Crystal, Functional, Remark, Result
I4/m Ti5Se4(100) on P42/mnm MgSb2O6(101), r2SCAN+rVV10, this method failed a lab check: work of separation, work per unit area to separate the interface into two free surfaces 1.98 J m⁻²
monolayer ZrNCl on Sc(0001), r2SCAN+rVV10, the sheet didn't stay whole, unrelaxed work of separation W_sep 1.93 J m⁻²; interlayer spacing at the contact 2.30 Å; work function Φ of the contact 3.68 eV; vacuum level change (sheet-covered minus bare surface) 0.602 eV